According to rev-vdW-DF2, Al(CH3)Br adsorbed on an aluminum-terminated γ-TiAl(110) slab has a shortest adsorbate-to-substrate Al–Ti bond distance of 2.65 Å, a d_min(Al_ads-Al_surf) of 2.85 Å, a shortest adsorbate-to-substrate Br–Al bond distance of 2.51 Å, an adsorbate Al–Br bond length of 2.65 Å, an adsorbate Al–C bond length of 1.98 Å and an adsorbate C–H bond length of 1.10 Å.
At the rev-vdW-DF2 level, Al(CH3)Br adsorbed on Al-terminated Al3Ti(110) shows a shortest adsorbate-to-substrate Al–Ti bond distance of 2.68 Å, a d_min(Al_ads-Al_surf) of 2.83 Å, a shortest adsorbate-to-substrate Br–Al bond distance of 2.54 Å, an adsorbate Al–Br bond length of 2.59 Å, an adsorbate Al–C bond length of 1.98 Å and an adsorbate C–H bond length of 1.10 Å.
At the r2SCAN+rVV10 level, AlMe2Cl on the clean (0001) surface of titanium (adsorbed as the whole molecule, 0.84 per square nanometre) (remark: the slab's magnetism is unchecked; the slab's magnetism is probably much exaggerated; at best metastable, as a reacted form is lower in r2SCAN+rVV10) shows a shortest Al(adsorbate)-Ti(surface) bond length of 2.66 Å, a shortest C(adsorbate)-Ti(surface) bond length of 2.34 Å, a shortest H(adsorbate)-Ti(surface) bond length of 2.04 Å, a largest change in Al-C bond length on adsorption of 0.213 Å, a largest change in C-H bond length on adsorption of 0.104 Å and a largest change in Al-Cl bond length on adsorption of 0.021 Å.
At the vdW-DF2 level, AlMe2Cl adsorbed on bare TiN(111), ending in Ti (coverage 1.08 per nm², intact) (remark: the program warned about an electronic state; may include a change of the slab's magnetic state; at best metastable, as a reacted form is lower in r2SCAN+rVV10) shows a shortest Al(adsorbate)-Ti(surface) bond length of 2.69 Å.